{"formula": "ilmenite-type CaSnO₃ (0001)/Xe (111)", "xc": "r2SCAN+rVV10", "work of separation [J/m²]": 0.212, "shortest distance across [Å]": 3.41, "interface dipole [eV]": 0.104}
{"formula": "TlInS₂ (0001)/GaAs (111)B", "xc": "r2SCAN+rVV10", "work of separation [J/m²]": 0.612, "shortest distance across [Å]": 2.35, "interface dipole [eV]": -1.07}
{"formula": "HgCdO₂ (010) with a hexagonal Si₃N₄ (112̄0) overlayer", "xc": "r2SCAN+rVV10 with HSE06 band edges", "valence offset (film less substrate) [eV]": 0.832, "conduction offset (film less substrate) [eV]": 4.77}
{"formula": "F-43m GaP(110) on Fd-3m ZnAl2O4(110)", "xc": "r2SCAN+rVV10 with HSE06 band edges", "valence offset (film less substrate) [eV]": 2.99, "conduction offset (film less substrate) [eV]": -0.835}